Sc2AgNaTe2Se2 (space group P4/mmm) | PBE+rVV10L | volume: 23.9 Å³ per atom
alpha-GaN, external pressure of 3 GPa | GGA-PBE | lowest optical phonon frequency at Γ (imaginary shown as negative): 136.9 cm-1 | average high-frequency dielectric constant: 5.873 | directionally averaged long-wavelength refractive index: 2.423; vs experimental value: GaN (wurtzite, P63mc) at ambient pressure: electronic permittivity 5.35 (high-frequency), refractive index 2.35 (at 1000 nm)
ZrHfSr2O6 (space group P4mm) | GGA-PBE (remark: doubtful: it includes the strain energy of another functional's geometry) | formation energy from the elements: -3.48 eV/atom
Bi (space group P4/nmm) | GGA-PBE | average electron speed at the Fermi level: 11.18 10⁵ m/s
NiAs-type ZrTe | r²SCAN | computed band gap E_g: 0.00 eV
Al2Cu2Co (space group R3m), (0001) in-plane biaxial strain of +2% | GGA-PBE | magnetic moment per atom: 0.18 μ_B/atom
Na4CrAuO5 (space group Cmcm) | PBE+U | length of lattice vector a: 9.732 angstrom | unit cell dimension b: 5.842 angstrom | lattice parameter c: 10.59 angstrom
Hg3Tl (space group Pm-3m) | r2SCAN+rVV10 | electronic density of states near the Fermi level (within about 0.2 eV): 0.283 states/eV per atom
ZnCdMg2O4 (space group P3m1), [1-100], [0001] shear strain component = +2.25% | LDA | computed band gap E_g: 0.84 eV
rhombohedral TiBaO3 (space group R3m), uniaxial strain ε = -0.5% along [0001] | PBEsol0 | computed band gap E_g: 4.74 eV; vs experimental value: TiBaO3 (P4mm): band gap 3.3 eV (n-type)
LiCaHSnO4 (space group P21) | GGA-PBEsol | theoretical density: 3.881 g/cc | nearest-neighbor distance averaged over all atoms: 1.708 angstrom | length of lattice vector a: 5.498 angstrom | unit cell dimension b: 6.826 angstrom | lattice parameter c: 5.586 angstrom | β (conventional cell): 109.6 °
NbMnAs2 (space group P-3m1), (0001) in-plane biaxial strain of -2% | GGA-PBEsol | length of lattice vector a: 3.345 angstrom | lattice parameter c: 6.402 angstrom | theoretical density: 7.971 g/cc | nearest-neighbor distance averaged over all atoms: 2.462 angstrom | shortest Mn–neighbor distance in the first coordination shell: 2.413 angstrom | largest Mn–ligand distance in the first coordination shell: 2.413 angstrom
ZnMgO2 (space group P3m1), (0001) in-plane biaxial strain of +0.5% | PBE+D3 | volume: 12.1 Å³ per atom
Ga3InN3Sb (space group Pmm2), uniaxial strain ε = -0.8% along [100] | GFN1-xTB (tight binding) | volume: 15.9 Å³ per atom
GeSn3O4 (space group P4mm) | r2SCAN+rVV10 | volume: 16.3 Å³ per atom
Ca2NCl (space group R-3m) | GGA-PBE | average high-frequency dielectric constant: 4.667
rutile GeO2 (space group P42/mnm), +1.6% uniaxial strain along [100] | GGA-PBE | lowest optical phonon frequency at Γ (imaginary shown as negative): 155.3 cm-1
Sn2Cu2Gd (space group P4/nmm) | PBE+U | formation energy from the elements: -0.35 eV/atom
BiK3O3 (space group P213), (111) in-plane biaxial strain of -0.75% | GGA-PBEsol | volume: 20.6 Å³ per atom
Ni2Pd3PtFe2 (space group Amm2), uniaxial strain ε = +3.6% along [010] | GGA-PBEsol | largest Pd–ligand distance in the first coordination shell: 2.807 angstrom | strain averaged over the two transverse directions: -1.279 %
SnIn2NiO6 (space group P-6m2), +3.6% equibiaxial strain in (0001), other strain components zero | vdW-DF2 | electronic density of states near the Fermi level (within about 0.2 eV): 0.157 states/eV per atom
Zn3SnSe4 (space group P4/mmm) | PET-OMat-S (machine-learned potential) (remark: without LO-TO splitting) | ω_max(Γ): 169 cm-1
Zn3CdTe4 (space group P-43m) | rev-vdW-DF2 | volume: 31.2 Å³ per atom
RbLuAsI (space group R3m), at 4 GPa | GGA-PBEsol | volume: 29.5 Å³ per atom